FeLiO₆Pb₂ (001) [C2/c], 8.5 Å thick layer by r²SCAN (remark: not the ground state) → calculated band gap 0.00 eV
Ba₂O₇Si₂Zn [C2/c], Rb(Ba) center, x_Rb = 12.5% by PBEsol0 (remark: doubtful: the cell isn't fully relaxed) → calculated widest gap near the Fermi level 4.755 eV, calculated gap between filled and empty levels 1.779 eV, net spin moment of the cell 1 μB, largest spin moment on one atom 0.474 μB
CN₂Ta₃ [P6̄m2], H(N) center (site 1 of 2), 1 out of 16 by GGA-PBEsol → density of states within about 0.4 eV of the Fermi level 0.355 states/eV per atom
Co₂GdSi₂ [I4/mmm], neutral V(Si) center, calculated in a cell of 40 atoms by GGA-PBEsol → density of states within about 0.4 eV of the Fermi level 0.652 states/eV per atom, spin polarisation near the Fermi level 1.97 %, net spin moment of the cell 0.183 μB, largest spin moment on one atom 7.009 μB
CsGaH₄ [Pnma] by HSE → lattice constant a 10.05 Å, lattice constant c 7.980 Å, density 2.866 g/cm³
14H polytype of lead iodide, sheet, 2-layer by HISS → electron affinity 3.71 eV
CrFeGeRu [R3m] by vdW-DF-C09 → largest spin moment on one atom 2.139 μB
Zr3CAs [Cmcm] by HSE → calculated band gap 0.00 eV
Hg₃Sr [P6₃/mmc], Na(Sr) center, 1 out of 6 by r²SCAN → density of states within about 0.4 eV of the Fermi level 0.477 states/eV per atom
AgCuLi₂O₄Sr₂ [C2] by HSE → energy of mixing from SrLiCuO2 and SrLiAgO2 in the P-4m2 structure -11.34 meV/atom
Ir₂La₂Ni [C2/m], Ag(Ir) center, 1 out of 12 by BEEF-vdW → density of states within about 0.4 eV of the Fermi level 0.705 states/eV per atom
Ge₆SSe₄Te [P3m1], neutral S(Se) center (site 2 of 4), calculated in a cell of 36 atoms by r2SCANh → calculated widest gap near the Fermi level 0.625 eV, calculated gap between filled and empty levels 0.625 eV
Cr₄GeSe₈ [R3̄m] by r²SCAN → density of states within about 0.4 eV of the Fermi level 0.430 states/eV per atom, spin polarisation near the Fermi level 58.89 %, largest spin moment on one atom 3.063 μB
Mo₅N₈V₃ [P6̄m2] by r²SCAN → lattice constant a 2.814 Å, lattice constant c 22.11 Å
Cu₄MgTi [F4̄3m], neutral V(Ti) center, 24-atom supercell, referenced to the pure elements by GGA-PBEsol → defect formation energy 1.21 eV
GaHf₂N (112̄0) [R3̄m], 7.9 Å thick layer by PET-MAD-S 1.6 (machine-learned potential) → surface energy 2.16 J/m²